Computed values

trigonal NbHf2C3 [P-3m1]
functional: r2SCAN meta-GGA
formation energy: -1.01 eV per atom

tetragonal Zn2NiCoZr2Sc2 [I4mm]
functional: r2SCAN meta-GGA
formation energy: -0.33 eV per atom

cubic Pt5Y [F-43m]
functional: BLYP
formation energy: -0.69 eV per atom

monoclinic BiBa6Sb2Br3 [C2/m]
functional: r2SCAN meta-GGA
formation energy: -1.82 eV per atom

rhombohedral BiCa2Cl [R-3m]
functional: r2SCAN meta-GGA
formation energy: -1.58 eV per atom

orthorhombic Al2La2Ca [Cmmm]
functional: GGA-PBEsol
formation energy: -0.23 eV per atom

Ti2NbAl9 [Fmmm]
functional: rev-vdW-DF2
formation energy: -0.41 eV per atom

cubic IrCa2 [Fm-3m]
functional: DFT-LDA
formation energy: -0.18 eV per atom

orthorhombic In3BAl2Sb6 [Pmm2]
functional: HSE06 hybrid DFT
formation energy: -0.05 eV per atom

cubic CaMg3 [Fm-3m]
functional: rSCAN
formation energy: -0.05 eV per atom

orthorhombic PbAl3Ta2 [Fmmm]
functional: r2SCAN+SOC
formation energy: 0.12 eV per atom

tetragonal InAuBa2O4 [P4/mmm]
functional: r2SCAN meta-GGA
formation energy: -2.13 eV per atom